Calculated properties

rev-vdW-DF2 predicts that ZrP2O6H2 (P-3m1) (+1.6% biaxial strain in the (0001) plane, other dimensions held) has an effective mass of electrons of 0.94 m_0.
HSE06+D3 gives AgCNO (P2$_{1}$/m, #11) (4.5 GPa) an effective mass of electrons of 1.62 m_0.
r2SCAN predicts that K2MgPbI6 (Fm-3m) has an effective mass of electrons of 0.28 m_0.
vdW-DF2 predicts that ordered AlAs$_{0.8}$Sb$_{0.2}$ (I$\bar{4}$, #82) has an effective mass of electrons of 0.07 m_0.
mBJ predicts that KLaTi2O6 (Amm2) has an effective mass of electrons of 0.88 m_0.
r2SCAN+D3(BJ) gives GaS (R$\bar{3}$m, #166) (ε$_{biax}$ = -1% in the (10$\bar{1}$0) plane) an effective mass of electrons of 0.49 m_0.
r2SCAN+rVV10 gives CoCs$_{2}$FSSe (Cm, #8) (+1% [11$\bar{2}$0] uniaxial strain) (remark: doubtful) an effective mass of electrons of 0.89 m_0.
TASK predicts that Ge$_{2}$HfO$_{6}$Sr (F$\bar{4}$3m, #216) (using the SrHfPb$_{2}$O$_{6}$ cell parameters) (remark: doubtful) has an effective mass of electrons of 0.46 m_0.
r2SCAN+D3(BJ)-ATM gives C$_{6}$H$_{4}$Br$_{2}$O$_{2}$S (Pc, #7) ((001) plane strained biaxially by +2%, remaining dimensions unchanged) an effective mass of electrons of 1.00 m_0.
PBEsol gives BiCd$_{3}$Cl$_{3}$ (Pm, #6) (remark: doubtful: the cells may differ in a second way, such as a distortion that only some of them made, so their differences needn't come from the stated change) an effective mass of electrons of 0.29 m_0.
r2SCAN gives AgCdPS$_{4}$ (I$\bar{4}$, #82) an effective mass of electrons of 0.29 m_0.
PBEsol gives AlMg$_{2}$NaSe$_{4}$ (I$\bar{4}$2m, #121) an effective mass of electrons of 0.20 m_0.